Y0.246Ho0.754N in Fm-3m, no. 225, chemically disordered alloy
functional: DFT-r2SCAN
alloy mixing energy E_mix: 0.8 meV/atom
symmetric Margules parameter W: 0.009 eV per shared site
calculated density: 9.26 g cm⁻³
deviation from Vegard's law, (V − V_Vegard)/V_Vegard: 0.0 %

MnAl0.75Ga0.25 in P4/mmm, no. 123, chemically disordered alloy
functional: DFT-r2SCAN
alloy mixing energy E_mix: -1.2 meV/atom
symmetric Margules parameter W: -0.013 eV per shared site
total spin moment per atom: 0.00 μB/atom
calculated density: 5.51 g cm⁻³
deviation from Vegard's law, (V − V_Vegard)/V_Vegard: 0.0 %

RhIn0.5Mn0.5 in Pm-3m, no. 221, chemically disordered alloy
functional: DFT-r2SCAN
alloy mixing energy E_mix: -25.5 meV/atom
symmetric Margules parameter W: -0.204 eV per shared site
total spin moment per atom: 0.00 μB/atom
calculated density: 10.2 g cm⁻³
deviation from Vegard's law, (V − V_Vegard)/V_Vegard: 0.7 %

Ti0.625V0.375O2 in Pbca, no. 61, chemically disordered alloy
functional: DFT-r2SCAN
alloy mixing energy E_mix: 12.1 meV/atom
symmetric Margules parameter W: 0.155 eV per shared site
total spin moment per atom: 0.12 μB/atom
calculated density: 4.25 g cm⁻³
deviation from Vegard's law, (V − V_Vegard)/V_Vegard: 0.3 %

Nb0.75Mo2.25B2 in P4/mbm, no. 127, chemically disordered alloy
functional: DFT-r2SCAN
alloy mixing energy E_mix: -11.1 meV/atom
symmetric Margules parameter W: -0.099 eV per shared site
calculated density: 8.73 g cm⁻³
deviation from Vegard's law, (V − V_Vegard)/V_Vegard: -0.1 %

Cu0.75Ag0.25GaSe2 in I-42d, random alloy
functional: DFT-r2SCAN
alloy mixing energy E_mix: 7.2 meV/atom
symmetric Margules parameter W: 0.154 eV per shared site
calculated density: 5.57 g cm⁻³
deviation from Vegard's law, (V − V_Vegard)/V_Vegard: -0.1 %

BeTe0.754Se0.246 in F-43m, no. 216, chemically disordered alloy
functional: DFT-r2SCAN
alloy mixing energy E_mix: 24.9 meV/atom
symmetric Margules parameter W: 0.268 eV per shared site
calculated density: 4.87 g cm⁻³
deviation from Vegard's law, (V − V_Vegard)/V_Vegard: 0.1 %

La3Ir0.625Ta0.375O7 in Cmcm, no. 63, chemically disordered alloy
functional: DFT-r2SCAN
alloy mixing energy E_mix: 0.3 meV/atom
symmetric Margules parameter W: 0.014 eV per shared site
calculated density: 7.33 g cm⁻³
deviation from Vegard's law, (V − V_Vegard)/V_Vegard: 0.4 %

Hf0.633Zr0.367S3 in P2_1/m, no. 11, chemically disordered alloy
functional: r2SCAN+rVV10
alloy mixing energy E_mix: 0.1 meV/atom
symmetric Margules parameter W: 0.002 eV per shared site
calculated density: 4.88 g cm⁻³
deviation from Vegard's law, (V − V_Vegard)/V_Vegard: 0.1 %

Ga0.75Mo0.25N in P6_3mc, no. 186, chemically disordered alloy
functional: DFT-r2SCAN
alloy mixing energy E_mix: 164.8 meV/atom
symmetric Margules parameter W: 1.758 eV per shared site
total spin moment per atom: 0.03 μB/atom
calculated density: 6.31 g cm⁻³
deviation from Vegard's law, (V − V_Vegard)/V_Vegard: 3.2 %

Sc1.25Gd0.75O3 in Ia-3, no. 206, chemically disordered alloy
functional: DFT-r2SCAN
alloy mixing energy E_mix: 43.1 meV/atom
symmetric Margules parameter W: 0.460 eV per shared site
calculated density: 5.56 g cm⁻³
deviation from Vegard's law, (V − V_Vegard)/V_Vegard: 0.1 %

Pb0.738Ti0.262O2 in P4_2/mnm, no. 136, chemically disordered alloy
functional: DFT-r2SCAN
alloy mixing energy E_mix: 36.9 meV/atom
symmetric Margules parameter W: 0.572 eV per shared site
calculated density: 8.36 g cm⁻³
deviation from Vegard's law, (V − V_Vegard)/V_Vegard: 0.0 %

NiAl0.5Zn0.5 in Pm-3m, no. 221, chemically disordered alloy
functional: DFT-r2SCAN
alloy mixing energy E_mix: -0.6 meV/atom
symmetric Margules parameter W: -0.005 eV per shared site
total spin moment per atom: 0.00 μB/atom
calculated density: 7.47 g cm⁻³
deviation from Vegard's law, (V − V_Vegard)/V_Vegard: 0.0 %

AgIn0.233Rh0.767O2 in R-3m, no. 166, chemically disordered alloy
functional: DFT-r2SCAN
alloy mixing energy E_mix: 4.6 meV/atom
symmetric Margules parameter W: 0.104 eV per shared site
calculated density: 7.74 g cm⁻³
deviation from Vegard's law, (V − V_Vegard)/V_Vegard: -0.2 %

Sr1.333Ba0.667Ti6O13 in C2/m, random alloy
functional: r2SCAN+U
alloy mixing energy E_mix: 0.6 meV/atom
symmetric Margules parameter W: 0.028 eV per shared site
total spin moment per atom: 0.00 μB/atom
calculated density: 4.44 g cm⁻³
deviation from Vegard's law, (V − V_Vegard)/V_Vegard: 0.0 %

Sb0.75Bi1.25Se3 in Pnma, random alloy
functional: r2SCAN+rVV10
alloy mixing energy E_mix: 0.2 meV/atom
symmetric Margules parameter W: 0.002 eV per shared site
calculated density: 6.93 g cm⁻³
deviation from Vegard's law, (V − V_Vegard)/V_Vegard: 0.2 %